Computed values

- Fe₄AsP₃Se₄ in P1: MACE-MPA-0 (machine-learned potential) transverse speed of sound in a polycrystal 3.960 km/s, elastic Debye temperature 531.3 K
- SrPtH₄ in Immm: GGA-PBEsol transverse speed of sound in a polycrystal 1.730 km/s, elastic Debye temperature 252.4 K
- ordered FeSi₀.₇₅Ge₀.₂₅ in Im-3m: GGA-PBEsol transverse speed of sound in a polycrystal 3.663 km/s, elastic Debye temperature 554.3 K
- Y₃MnAl₃SiGe in P-6: SevenNet-0 (machine-learned potential) transverse speed of sound in a polycrystal 2.504 km/s, elastic Debye temperature 310.2 K